First-principles data

We ran rev-vdW-DF2 on MoH<sub>2</sub>* dissociation to MoH* and H* on Mo/Si-terminated t-MoSi<sub>2</sub>(110) and found that its Mo-H distance in the transition state (breaking bond) is 2.93 Å, its magnitude of the transition state's imaginary frequency (rigid slab) is 225 cm-1, its net Bader charge on the adsorbate in the transition state is -0.61 e and its zero-point correction to the forward barrier is -0.07 eV.
When the reaction MoH2Cp2* + H* → MoHCp2* + H2* on Si-terminated Mo5Si3(110) is calculated with rev-vdW-DF2 (remark: a lower path, on which other bonds change too, may exist), the Mo-H distance in the transition state (breaking bond) is 2.15 Å, the H-H distance in the transition state (forming bond) is 0.91 Å, the magnitude of the transition state's imaginary frequency (rigid slab) is 369 cm-1, the net Bader charge on the adsorbate in the transition state is 0.00 e and the zero-point correction to the forward barrier is -0.06 eV.